DFT results

| crystal | space group | case | theory | result |
|---|---|---|---|---|
| ordered Ba0.5Sr0.5FI(010) | P2_1/m | 6.8 Å film | GGA-PBE | ionization potential 5.57 eV |
| ordered MgSn0.5Si0.5O3 | R3 | - | GGA-PBEsol | calculated largest Eg near the Fermi energy 3.654 eV; calculated energy separation between the highest filled and lowest empty states 3.654 eV |